Simulation summary

[HSE03] HfTiSi2O8 [Immm] (remark: doubtful: it includes the strain energy of another functional's geometry): E_mix (ref. TiSiO4 and HfSiO4, both Cmmm) = 8.122 meV/atom